Computed values

When YZn(PO₄)(SO₄) in I4̄m2 is calculated with DFT-HSE06, the computed E_g (direct) is 5.84 eV. When Hf₃CN₂ in Immm is calculated with DFT-r2SCAN, the atomic volume is 12 Å³ per atom.